Computed values

Compound, Space group, Case, Method, Remark, Result
Cu, Fm-3m, "free-standing 1.07 nm thick (100) film, slab of 6 atomic layers, ordered N adlayer (7.8 atoms/nm²) on the top surface, 300 K, transport along [011]", PBEsol on rescaled r²SCAN geometries, not checked against measurements, ballistic conductance per width G/W at -0.2 eV relative to the Fermi level 9.46 G₀/nm; ballistic conductance per width G/W at -0.1 eV relative to the Fermi level 8.79 G₀/nm; ballistic conductance per width G/W at +0.1 eV relative to the Fermi level 10.1 G₀/nm; ballistic conductance per width G/W at +0.2 eV relative to the Fermi level 10.8 G₀/nm
AlN, -, "Ga-vacancy pair (Ga_Al–V_N), charge -2, spin 1/2, about Cs symmetry, nucleus: Ga with 3 N at 2.03 to 2.06 Å, part of the defect, 2.75 Å from the atom with the most spin", HSE06, -, ⁶⁹Ga quadrupole coupling constant -33.7 MHz; η 0.02; N↑ − N↓ in the atom's Voronoi cell 0.053 electrons; integrated s spin density inside the atomic PAW sphere -0.003 electrons; p-orbital spin population in the atom's PAW sphere 0.008 electrons; integrated d spin density inside the atomic PAW sphere 0.008 electrons
gaseous IrCp(NCMe), -, name: (acetonitrile)(cyclopentadienyl)iridium, ωB97M-V//ωB97X-D3(BJ), -, proportion of N 2p character in the vertically ionised molecular orbital 34 %; proportion of Ir 5d character in the vertically ionised molecular orbital 34 %; proportion of C 2p character in the vertically ionised molecular orbital 25 %
bilayer of ZrSSe (Se-Zr-S from the bottom) on ZrSSe (S-Zr-Se from the bottom) sliding from AbC AcB to AbC BaC stacking, -, "bottom-up stacking notation, uppercase anions", LDA, the same calculation in r2SCAN+rVV10 missed its lab check, shear domain wall thickness in the FK model 4.13 nm
reaction ZrCp2Cl2* + H* → ZrCp2Cl* + HCl* on Al-terminated D023-ZrAl3(110), -, -, optB88-vdW//rev-vdW-DF2, "the same calculation in rev-vdW-DF2 missed its lab check; the path's real top is probably higher; only an estimate, as no saddle converged", E_a relative to separately adsorbed reactants 1.71 eV
monoclinic (P21/c) HfO2 with Y on 12.5% of the cation sites and Mo on 6.25% of the cation sites, -, "stress-free, one quasi-random Hf26Y4Mo2O64 cell", LDA, not checked against measurements, orientationally averaged ε_∞ 5.25
HfZrO4, Pc, "Si-W pair (Si_Hf–W_Hf), polar orthorhombic phase, Hf and Zr in alternate (001) planes, charge 0, spin 1, about C1 symmetry, nucleus: Hf with 7 O at 2.03 to 2.30 Å, 3.74 Å from the atom with the most spin", DD-PBE0 on HSE06 geometries, -, N↑ − N↓ in the atom's Voronoi cell 0.012 electrons
a bilayer of GaSe-type Ga2SSe (S-Ga-Ga-Se from the bottom) on GaSe in AbbA CaaC stacking, -, "sites lettered from the bottom, anions in capitals, strained to a common lattice", r²SCAN+rVV10, not checked against measurements, VB maximum position w.r.t. the vacuum above the slab (at 0.14 of the Γ→K segment) -5.674 eV; contribution of layer 1 from the bottom to the valence band maximum 62 %; contribution of layer 2 from the bottom to the valence band maximum 38 %; conduction band minimum at M relative to the top vacuum level -3.658 eV; wavefunction weight on layer 1 from the bottom at the conduction band edge E_c 12 %; wavefunction weight on layer 2 from the bottom at the conduction band edge E_c 88 %
HfO2 in the polar orthorhombic Pca2_1 structure with Se substituted on 1.56% of the anion sites, -, "lowest unconstrained ferroelectric switching pathway identified for 32 f.u., Hf32O63Se supercell, zero external stress", r²SCAN+rVV10, -, V_TS per cation 33.48 Å^3; calculated band-gap energy (at the transition state) 3.66 eV
gas-phase dissociation PH(NEt2)2 → PH(NEt2) + NEt2, -, -, ωB97M-V//ωB97X-D3(BJ), not checked against measurements, dissociation energy at 0 K 2.82 eV
4H-SiC, P63mc, "Be on Si's site next to interstitial F, 4H polytype, charge 0, Cs symmetry, atom: the defect's F, with 1 C and 1 Be as neighbours", r2SCAN, -, "on-site IFC along the stiffest principal axis (rest of the lattice fixed) 29.0 eV/Å²; on-site IFC (intermediate axis, other atoms fixed) 10.0 eV/Å²; lowest eigenvalue of the single-atom Hessian (all other atoms frozen) 2.54 eV/Å²"
Si DB (three Si back bonds) with the DB atom replaced by B near the Al2O3/Si(001) interface, -, "distance from interface 1 0.9 Å, within Si, upper (001) face adjoining Al2O3", TASK, one site in one model; shallow levels aren't counted, energetically favored charge state with E_F at the VBM of silicon 0.00 e; stable charge state with the Fermi level at the conduction band minimum of Si -1 e
an O vacancy near the interface of SiO2 on the polar faces of Al0.25Ga0.75N, -, "1.4 Å into the amorphous SiO2 from interface 1, the metal face, (0001), of Al0.25Ga0.75N against SiO2, at a site bonded to 1 Ga + 2 Si", HISS, one site in one model; includes a wider rearrangement of the stack; not converged with the cell's size; the same calculation in HSE06 missed its lab check, "effective electron correlation energy, U_eff, of the defect in charge state -1 -0.77 eV"
amorphous Si-O-C network in which 9% of the atoms are C and none are H (model stoichiometry Si42C10O64), -, "reaction Si-O + HBr → Si-Br + H-O of one molecule with one Si-O bond, for one representative 1.66 Å Si–O bond, attacked Si coordinated by 3 O and 1 C, leaving O by 2 Si, Si–O–Si angle 129°", rev-vdW-DF2 on r²SCAN+rVV10 geometries, "barely checked against measurements; the glass is a bond-switching model; probably about 0.2 eV too low, to judge by coupled cluster on molecules; the attacked bond doesn't fully break", relative TS energy ΔE_TS (w.r.t. the gas-phase reactant and guest-free glass) 1.72 eV; reaction barrier measured from the molecule's most stable state beside the bond 2.08 eV
bare amorphous Al2O3, -, "one impact of a neutral 35 eV Ar atom, normal incidence, aimed 0.1 Å from the highest atom (O), path passing 0.10 Å from O at the top and 1.49 Å from Al 0.5 Å below the top, slab at 0 K", r²SCAN molecular dynamics, "not checked against measurements; one trajectory, not a mean; a learned potential made the glass", count of broken slab bonds among the remaining atoms after relaxation 5; count of newly formed bonds among the remaining slab atoms after relaxation 7
reaction Ir(hfac)(CO)2(g) + 5/2 CH3OH(g) → Ir(s) + 5/2 CHCF(g) + 2 CO2(g) + 5/2 HCHO(g) + 7/2 HF(g), -, hfac: hexafluoroacetylacetonate, r²SCAN+rVV10//rev-vdW-DF2, "this method missed its lab check, putting depositions too far uphill", E_elec(products) − E_elec(reactants) 8.50 eV; ΔG at 200 °C with each gas at 1 bar 2.77 eV; ΔG at 300 °C with each gas at 1 bar 1.70 eV; ΔG at 400 °C with each gas at 1 bar 0.63 eV